Calculated properties

1. GaInNb₂O₈ (P2): r2SCAN conduction-band effective mass 1.39 m_e
2. SnTeS4 (Pmn21), sheet, 4 layers: HSE06+D3(BJ) (remark: doubtful) conduction-band effective mass 0.42 m_e
3. Al₂As₃Ga (Cm): r2SCAN (remark: doubtful) conduction-band effective mass 0.33 m_e
4. Br₄GeLa₄Si (P2/m): EV93 (remark: doubtful) conduction-band effective mass 0.45 m_e
5. InGa2Al2P5 (Cm): MS0 (remark: doubtful) conduction-band effective mass 0.37 m_e
6. Sc2In2AlGa2N7 (Cm): r2SCAN conduction-band effective mass 0.23 m_e
7. Bi₂I₂SSe (Pm), two-dimensional structure, 3-layer slab: LDA conduction-band effective mass 0.22 m_e
8. Cd8TeSe4S3 (Cm): r2SCAN conduction-band effective mass 0.11 m_e
9. AgAuLiPO4 (I-4): vdW-DF3-opt1 (remark: doubtful: the gap is so narrow that the bands may be inverted) conduction-band effective mass 0.49 m_e
10. In2Bi2SSeTe4 (Cm): r²SCAN+D3(BJ) conduction-band effective mass 0.20 m_e
11. La2GeI2 (P-3m1), sheet, 3 layers: rVV10 conduction-band effective mass 0.25 m_e
12. RbCdInI6 (P312): HSE06 conduction-band effective mass 0.59 m_e
13. Ag₂BeCl₄ (I4̄2m): M06-SX (remark: doubtful: it relaxed to a cell whose proportions differ from the given one's by over 8%) conduction-band effective mass 0.39 m_e
14. GeO₈SiSn₂ (P2/m): PBEsol conduction-band effective mass 0.23 m_e
15. BCuHg₂S₄ (I4̄): PBEsol (remark: doubtful: the gap is so narrow that the bands may be inverted) conduction-band effective mass 0.07 m_e
16. Cr₂KO₈RbSr (R3m): r2SCAN conduction-band effective mass 2.98 m_e